Computed values

At the DD-PBE0 on HSE06 geometries level, aluminum-site magnesium next to aluminum-site zinc in α-Al2O3 (charge +1, spin 3/2, about C1 symmetry, nucleus: Mg with 6 O at 1.93 to 2.33 Å, part of the defect, 2.33 Å from the atom with the most spin) shows a ²⁵Mg NQCC of 12.7 MHz and a ∫(ρ↑ − ρ↓) dV over the atom's Voronoi cell of 0.005 electrons.